LAK gives Co7Mn [Fm-3m] (+1% (001) biaxial strain) a DOS within ~0.2 eV of EF of 0.550 states/eV per atom, a DOS spin polarization near EF of -56.91 % and a maximum local spin moment of 3.301 μB.
PBEsol gives Nb3TaAsP3 [Cm] (under 5 GPa pressure) a DOS within ~0.2 eV of EF of 0.135 states/eV per atom.
HSE06 predicts that Al6In2AsPSb6 [Cm] ((001) plane strained biaxially by -4.5%, remaining dimensions unchanged) has a calculated minimum direct band gap of 0.663 eV and a mean in-plane stress σ∥ (positive = tensile) of -7.599 GPa.
GAM gives PtCo4Nb [F-43m] (remark: doubtful: it includes the strain energy of another functional's geometry) a formation energy per atom of -0.12 eV/atom.